Simulation summary

CdHgSSe(11-20) surface [R3m], d_slab = 4.3 Å by HSE → theoretical smallest direct gap 2.378 eV
zinc-blende GaP [F-43m], (110) surface, 9.7 Å film by GGA-PBE → mean distance to the nearest neighbour 2.363 Å, distance between the film's outermost nuclei 8.189 Å, shortest distance between two atoms 2.342 Å